[PBEsol on HSE06 geometries] wurtzite GaN (P6₃mc, No. 186), Cd_Ga–Fe_Ga pair, charge 0, spin 2, about C1 symmetry, nucleus: Fe with 4 N at 1.85 to 1.96 Å, part of the defect and with the most spin (remark: transition-metal guests' couplings missed their lab check; the orbital term is left out, and may be large): isotropic component of the ⁵⁷Fe A tensor = -11.3 MHz, ⁵⁷Fe dipolar hyperfine parameter A_dip (A∥ = A_iso + 2A_dip) = 3.03 MHz
[rev-vdW-DF2] reaction MoBr₄(g) + 12 SiH₂Cl₂(g) → MoSi₂(s) + 8 SiHCl₃(g) + 2 SiBr₂(g) + 8 H₂(g) (remark: this method missed its lab check, putting depositions too far uphill): ZPE-uncorrected reaction energy (electronic energies only) = -1.70 eV, ΔG_rxn (200 °C, each gas at 1 bar) = -4.21 eV, ΔG_rxn (300 °C, each gas at 1 bar) = -4.65 eV, ΔG_rxn (400 °C, each gas at 1 bar) = -5.11 eV
[DFT (LDA)] parallel bilayer GaS sliding from the AbbA BccB to the AbbA CaaC configuration, under a vertical pressure of 4 GPa, sites lettered from the bottom, anions in capitals (remark: not checked against measurements): 2D stiffness coefficient C11 of a single layer = 94.0 N/m, 2D stiffness coefficient C12 of a single layer = 22.5 N/m
[r2SCAN on PBEsol geometries] NiSi (Pnma, No. 62), randomly distributed substitutional Ir on Ni sites, 12.0 per 100 lattice sites, or 24% of the Ni sites: approximate relative contribution of nickel to the PDOS at EF = 65 %, approximate relative contribution of silicon to the PDOS at EF = 17 %, approximate relative contribution of iridium to the PDOS at EF = 18 %
[r2SCAN-D4//ωB97X-D3(BJ)] gas-phase dissociative ionization e⁻ + LaH(tBu)2 → LaH(tBu) + tBu⁺ + 2 e⁻ (remark: not checked against measurements): thermodynamic threshold energy at 0 K = 8.97 eV
[r2SCAN on HSE06 geometries] monoclinic HfO₂, C_O–La_Hf pair, charge 0, spin 1/2, on the O site with 4 Hf at a mean 2.20 Å, about C1 symmetry, nucleus: O with 1 C at 1.40 Å and 3 Hf at 2.21 to 2.38 Å, 1.4 Å from the atom with the most spin: ¹⁷O quadrupole coupling constant = -7.19 MHz, spin density integrated over the atom's Voronoi cell = 0.180 electrons
[PBEsol on rescaled r2SCAN geometries] Ni₃Al (Pm-3m, No. 221), nitrogen trapped by the aluminum vacancy, N next to 5 Ni, one Ni atom moved from its own site to a site of Al, including the vacancy's formation, N taken from N2 gas, removed Al referred to the pure element (remark: not checked against measurements; run without spin, though r2SCAN would give the crystal moments): dissolution energy neglecting zero-point vibrations = 2.82 eV, ZPE-corrected solution energy (ZPE from r2SCAN) = 2.86 eV
[DFT-PBEsol] substitutional Ti on the Co site at the coincidence-site interface of Si-terminated CoSi₂(111) and N-terminated WC-structured TaN(0001), one solute atom per 0.86 nm², matched at 7:12 surface cells, rotated by 10.9°, TaN strained by -2.2% and -2.2% (remark: the same calculation in r2SCAN missed its lab check; an idealized interface, with no sites tried inside the TaN; a lower structure may exist; the clean interface may be only metastable; the conductor would break within itself first; the fracture surfaces are metastable): Rice-Wang change in cleavage work per impurity atom (negative when embrittling), impurity left on the CoSi₂ side of the cleaved interface = 2.49 eV
[rev-vdW-DF2] SiC(CH₃)(CHC(CH₃)(O))(O)* on Rh(100) (remark: this method missed its lab check): formation energy relative to CH₄(g), H₂O(g), SiH₄(g) and H₂(g) = 2.88 eV
[r2SCAN on HSE06 geometries] diamond (C), Ag_C defect, charge -2, spin 1/2, about Cs symmetry, nucleus: C with 4 C at 1.52 to 1.55 Å, 2.31 Å from the atom with the most spin: spin density integrated over the atom's Voronoi cell = 0.026 electrons
[ωB97M-V/SMD//B3LYP-D4] IM2 in H2O-driven scission of the Si–N bond of the silicon nitride model cluster SiF₃–N(SiH₃)₂ in water, 6 further explicit waters, in pure water, associative path; at this point: adduct: Wiberg index of the scissile Si–N bond to the leaving group = 0.72, partial charge on the central Si from IAO population analysis = 1.94 e, IAO atomic charge on the departing N atom = -1.33 e, Wiberg bond order of the new Si–O bond = 0.71
[TASK] V_O–N complex near the a-Al₂O₃/β-Ga₂O₃(-201) interface, 0.7 Å into the amorphous Al2O3 from interface 2 (remark: one site in one model; the glass itself may hold the carrier; includes a wider rearrangement of the stack; an unsure charge correction; the same calculation in HSE06 missed its lab check): E(+5/+1) − EV(β-Ga₂O₃) = 0.98 eV, E(+5/0) − EV(β-Ga₂O₃) = 0.89 eV
[r2SCAN+rVV10] HfO₂ (polar orthorhombic, No. 29) doped with La on 3.12% of cation sites and H on 1.56% of anion sites, stress-free, one quasi-random Hf31LaO63H cell, uniform polarization reversal with the polar and spacer layers swapping roles: average anion displacement during polarization switching, measured against the cations = 0.564 angstrom, effective charge of an anion over its travel = -1.93 e
[RPBE//rev-vdW-DF2] Al(CH3CH(CH2)CH3)2(acac) adsorbed on Al-terminated NiAl(100), acac: acetylacetonate (remark: the same calculation in rev-vdW-DF2 missed its lab check): chemisorption or physisorption energy (negative if bound) = -1.01 eV, E_form using solid Al and CH₄, H₂O and H₂ gases as references = 9.91 eV
[r2SCAN+rVV10] short-circuited capacitor of tetragonal P4mm PbZr₀.₅Ti₀.₅O₃(001) with Ir-terminated IrAl(001) electrodes, 16 cation planes thick, ending in (Zr,Ti)O2 below and PbO above, ordered alloy, CsCl-type IrAl strained to fit the film, abrupt single-domain model, polarized toward the top interface, planes counted from the interface that the polarization points away from (remark: not checked against measurements; the electrode is strained by up to 5.7%): DOS at the Fermi level in cation layer 7 = 3.5e-07 per eV per cation, DOS at the Fermi level in cation layer 8 = 2.1e-08 per eV per cation, DOS at the Fermi level in cation layer 9 = 3.5e-07 per eV per cation, DOS at the Fermi level in cation layer 10 = 3.1e-07 per eV per cation, DOS at the Fermi level in cation layer 11 = 7.7e-06 per eV per cation, DOS at the Fermi level in cation layer 12 = 2.1e-05 per eV per cation
[DFT (r2SCAN)] Ta₄N₅ (I4/m, No. 87), Pt impurity, rich limits set by the pure elements or spontaneous vacancies, ignoring other compounds (remark: not checked against measurements): equilibrium activation energy for diffusion by the interstitial mechanism, relative to its most stable site (Ta-rich limit) = 7.15 eV, equilibrium activation energy for diffusion by the interstitial mechanism, relative to its most stable site (N-rich limit) = 5.58 eV